With G0W0@ωB97X-D3(BJ)//ωB97X-D3(BJ), we obtain for gaseous SiO (name: silicon monoxide) (remark: not checked against measurements) an ionisation energy of occupied level 4, counted from the highest, degenerate levels grouped of 29.5 eV.